orthorhombic intermetallic Mn3Ni2Pt3 in Immm by DFT (r2SCAN) -> mean Bader charge (Mn) 0.92 e, mean Bader charge (Ni) -0.02 e, mean Bader charge (Pt) -0.91 e
tetragonal Y2Pd4ZnSi3 (yttrium palladium zinc silicide) in P-4m2 by DFT (r2SCAN) -> interband ε2 (0.5 eV) 89, interband ε2 (0.75 eV) 48, interband ε2 (1 eV) 26, interband ε2 (1.25 eV) 19, interband ε2 (1.5 eV) 15, interband ε2 (2 eV) 9.3
hexagonal Rb2LaF6 (rubidium lanthanum fluoride) in P-62m by DFT (r2SCAN) -> resistivity times mean free path along worst axis 116 ×10⁻¹⁶ Ω m², spin polarisation of current -100 %
Li3Al2RhO6 in C2/m by DFT (r2SCAN) -> field gradient Vzz (Al) 0.44 ×10²¹ V/m², field gradient's asymmetry (Al) 0.34, quadrupole coupling size (Al) 1.56 MHz, highest NQR line (Al) 0.457 MHz, field gradient Vzz (Rh) -3.09 ×10²¹ V/m², field gradient's asymmetry (Rh) 0.19
orthorhombic thallium thiocyanate in Pbcm by DFT (r2SCAN) -> shear modulus 8.8 GPa, Young's modulus 23.3 GPa, Poisson ratio 0.32, density 5.02 g/cm³, hydrostatic bulk modulus 20.2 GPa, universal anisotropy index 0.31 [expt.: density 4.954 g/cm³ (orthorhombic, 303 K)]
monoclinic Rb2USe3 (rubidium uranium selenide) in C2/m by r²SCAN+rVV10 -> nearest neighbours (U–Se) 2.87 Å, nearest neighbours (Rb–Se) 3.25 Å
triclinic intermetallic V2W3 in P-1 by DFT (r2SCAN) -> nearest neighbours (V–V) 2.66 Å, nearest neighbours (V–W) 2.66 Å, nearest neighbours (W–W) 2.67 Å
FrCuThTe3 in Cmcm by r²SCAN+rVV10 -> energy above hull 0.0 meV/atom, density 6.78 g/cm³, formation energy with spin-orbit coupling -1.159 eV/atom